| crystal | space group | theory | result |
|---|---|---|---|
| C₁₃H₁₂N₄O | P1̄, triclinic | r²SCAN+rVV10 | C 2p electron count per atom (filled states) 2.7; C 2p-band center vs. VBM (occupied states) -5.12 eV; H 1s electron count per atom (filled states) 0.7; H 1s-band center vs. VBM (occupied states) -5.83 eV; O 2p electron count per atom (filled states) 4.6; O 2p-band center vs. VBM (occupied states) -3.31 eV |
| FeSb3(PO4)4 | Pm | r²SCAN+U | Fe 3d electron count per atom (filled states) 5.6; Fe 3d-band center vs. VBM (occupied states) -7.32 eV; Sb 5s electron count per atom (filled states) 1.7; Sb 5s-band center vs. VBM (occupied states) -6.48 eV; Sb 5p electron count per atom (filled states) 1.3; Sb 5p-band center vs. VBM (occupied states) -5.34 eV |
| ScTi₂AlN | P4/mmm, tetragonal | DFT-r2SCAN | N 2p electron count per atom (filled states) 4.2; N 2p-band center vs. EF (occupied states) -5.19 eV |
| Ba₂InO₃I | P4/nmm, tetragonal | r²SCAN+rVV10 | O 2p electron count per atom (filled states) 5.2; O 2p-band center vs. VBM (occupied states) -1.42 eV; I 5p electron count per atom (filled states) 5.6; I 5p-band center vs. VBM (occupied states) -1.08 eV |
| C₆H₈FeKN₃O₁₀ | P2/c, monoclinic | r²SCAN+U+rVV10 | O 2p electron count per atom (filled states) 4.8; O 2p-band center vs. VBM (occupied states) -4.64 eV; N 2p electron count per atom (filled states) 3.4; N 2p-band center vs. VBM (occupied states) -5.46 eV; H 1s electron count per atom (filled states) 0.4; H 1s-band center vs. VBM (occupied states) -8.39 eV |
| ZnVP2O7 | P21/c | r²SCAN+U | Zn 3d electron count per atom (filled states) 10; Zn 3d-band center vs. VBM (occupied states) -6.75 eV; V 3d electron count per atom (filled states) 3.4; V 3d-band center vs. VBM (occupied states) -0.68 eV; P 3p electron count per atom (filled states) 1.0; P 3p-band center vs. VBM (occupied states) -8.00 eV |
| ScPtSi₂ | Cmcm, orthorhombic | DFT-r2SCAN | Sc 3d electron count per atom (filled states) 1.9; Sc 3d-band center vs. EF (occupied states) -2.17 eV; Pt 5d electron count per atom (filled states) 9.0; Pt 5d-band center vs. EF (occupied states) -4.85 eV; Si 3p electron count per atom (filled states) 3.0; Si 3p-band center vs. EF (occupied states) -4.41 eV |
| BaPr₂ZnO₅ | I4/mcm, tetragonal | DFT-r2SCAN | O 2p electron count per atom (filled states) 5.1; O 2p-band center vs. VBM (occupied states) -1.77 eV |
| Ca5LaPd6 | Cmmm | DFT-r2SCAN | La 5d electron count per atom (filled states) 2.3; La 5d-band center vs. EF (occupied states) -2.49 eV; La 4f electron count per atom (filled states) 0.2; La 4f-band center vs. EF (occupied states) -2.44 eV; Pd 4d electron count per atom (filled states) 9.6; Pd 4d-band center vs. EF (occupied states) -2.84 eV |
| RaUBr₆ | Cc, monoclinic | r²SCAN+rVV10 | U 6d electron count per atom (filled states) 2.2; U 5f electron count per atom (filled states) 2.9; U 5f-band center vs. VBM (occupied states) -0.74 eV; Br 4p electron count per atom (filled states) 5.4; Br 4p-band center vs. VBM (occupied states) -2.54 eV |
| Lu₂TiO₅ | Cmcm, orthorhombic | DFT-r2SCAN | O 2p electron count per atom (filled states) 4.9; O 2p-band center vs. VBM (occupied states) -2.29 eV |
| Ag₃Zn₂ | Fdd2, orthorhombic | DFT-r2SCAN | Ag 4d electron count per atom (filled states) 9.9; Ag 4d-band center vs. EF (occupied states) -5.13 eV; Zn 3d electron count per atom (filled states) 10; Zn 3d-band center vs. EF (occupied states) -7.65 eV |
| Ti4NiSb2 | I4/mcm | DFT-r2SCAN | Sb 5p electron count per atom (filled states) 3.8; Sb 5p-band center vs. EF (occupied states) -3.32 eV |
| RbInCl2F2 | P4/mmm | r²SCAN+rVV10 | Cl 3p electron count per atom (filled states) 5.6; Cl 3p-band center vs. VBM (occupied states) -0.68 eV; F 2p electron count per atom (filled states) 5.6; F 2p-band center vs. VBM (occupied states) -2.50 eV |
| Rb₂ScPuSe₄ | P2/m, monoclinic | r²SCAN+rVV10 | Rb 4p electron count per atom (filled states) 6.0; Rb 4p-band center vs. VBM (occupied states) -11.79 eV; Sc 3d electron count per atom (filled states) 1.5; Pu 6d electron count per atom (filled states) 2.1; Pu 5f electron count per atom (filled states) 5.3; Pu 5f-band center vs. VBM (occupied states) -0.87 eV |
| Ba3Si2As4 | C2/c | r²SCAN+rVV10 | Ba 5p electron count per atom (filled states) 6.0; Ba 5p-band center vs. VBM (occupied states) -12.99 eV; Si 3p electron count per atom (filled states) 2.5; As 4s electron count per atom (filled states) 1.7; As 4s-band center vs. VBM (occupied states) -9.70 eV; As 4p electron count per atom (filled states) 4.4 |
| La₂FeNiGe₄ | Amm2, orthorhombic | DFT-r2SCAN | Ni 3d electron count per atom (filled states) 8.9; Ni 3d-band center vs. EF (occupied states) -2.13 eV; Ge 4s electron count per atom (filled states) 1.4; Ge 4s-band center vs. EF (occupied states) -8.83 eV; Ge 4p electron count per atom (filled states) 2.8; Ge 4p-band center vs. EF (occupied states) -3.02 eV |
| MnRhPt₁₄ | Amm2, orthorhombic | DFT-r2SCAN | Mn 3d electron count per atom (filled states) 5.5; Mn 3d-band center vs. EF (occupied states) -2.84 eV; Rh 4d electron count per atom (filled states) 8.2; Rh 4d-band center vs. EF (occupied states) -2.72 eV; Pt 5d electron count per atom (filled states) 8.9; Pt 5d-band center vs. EF (occupied states) -3.44 eV |
| CaIn₇ | Fm3̄m, cubic | DFT-r2SCAN | In 5s electron count per atom (filled states) 1.3; In 5s-band center vs. EF (occupied states) -4.69 eV; In 5p electron count per atom (filled states) 1.9; In 5p-band center vs. EF (occupied states) -3.21 eV |
| TlCuHgS2 | P2/c | r²SCAN+rVV10 | Tl 6s electron count per atom (filled states) 1.9; Tl 6s-band center vs. VBM (occupied states) -4.89 eV; Tl 6p electron count per atom (filled states) 1.0; Cu 3d electron count per atom (filled states) 9.7; Cu 3d-band center vs. VBM (occupied states) -2.53 eV; Hg 5d electron count per atom (filled states) 9.9 |
| Na₃Cd₂FeO₆ | C2/m, monoclinic | r²SCAN+U | Cd 4d electron count per atom (filled states) 9.9; Cd 4d-band center vs. VBM (occupied states) -6.57 eV; Fe 3d electron count per atom (filled states) 5.6; Fe 3d-band center vs. VBM (occupied states) -5.65 eV; O 2p electron count per atom (filled states) 5.1; O 2p-band center vs. VBM (occupied states) -2.11 eV |
| Sc3Rh4P4 | Immm | DFT-r2SCAN | Sc 3d electron count per atom (filled states) 1.9; Sc 3d-band center vs. EF (occupied states) -2.72 eV; Rh 4d electron count per atom (filled states) 8.2; Rh 4d-band center vs. EF (occupied states) -3.32 eV; P 3p electron count per atom (filled states) 3.7; P 3p-band center vs. EF (occupied states) -4.82 eV |
| YFe₄Ni₈ | I4/mmm, tetragonal | DFT-r2SCAN | Y 4d electron count per atom (filled states) 2.3; Y 4d-band center vs. EF (occupied states) -3.03 eV; Fe 3d electron count per atom (filled states) 6.7; Fe 3d-band center vs. EF (occupied states) -3.22 eV; Ni 3d electron count per atom (filled states) 8.8; Ni 3d-band center vs. EF (occupied states) -2.42 eV |
| Cs3TlGe2O7 | C2/c | DFT-r2SCAN | Ge 4s electron count per atom (filled states) 0.6; Ge 4s-band center vs. VBM (occupied states) -6.63 eV; Ge 4p electron count per atom (filled states) 1.0; Ge 4p-band center vs. VBM (occupied states) -3.55 eV; O 2p electron count per atom (filled states) 5.1; O 2p-band center vs. VBM (occupied states) -1.79 eV |